First-principles data

* V₄O₅F₇ [P1, triclinic]: r2SCAN+rVV10 (remark: the magnetic order is undecided) magnetic moment per atom 0.19 μB per atom
* SnHgTl₂Se₄ [I4̄2m, tetragonal]: derived from a search for surface states (r2SCAN+rVV10) (remark: may differ on a face or cut of like energy; a narrow gap among heavy atoms, without spin-orbit coupling) surface-to-bulk band gap ratio (semilocal DFT) 100 %
* ordered In₀.₂₅Ga₀.₇₅Sb [P4̄3m, cubic]: r2SCAN+rVV10 average volume per atom 29.9 Å³ per atom
* Nb₇Li₅S₁₄ [C2/c, monoclinic]: r2SCAN ρ 4.25 g/cm^3, energy above the lowest-energy combination of other phases -2 meV per atom, energy of cohesion 5.09 eV/atom, electronic density of states at the Fermi level N(EF) 0.28 per eV per atom
* chalcopyrite GaCuTe₂, compare: mixture: PBEsol GGA-PBEsol atomic volume 26.76 Å³ per atom, E_f (PBEsol) -0.234 eV/atom; vs measured: formation enthalpy = -168.2 kJ/mol
* La₄GeTe₃ [Cmmm, orthorhombic]: r2SCAN formation energy per atom -1.71 eV/atom
* Hf₃Cu₂Tl₂Se₈ [C2/m, monoclinic]: r2SCAN bulk modulus 34 GPa
* Ta2Cr2C3 [R-3m], (0001) surface: r2SCAN γ_surf 1.58 J/m²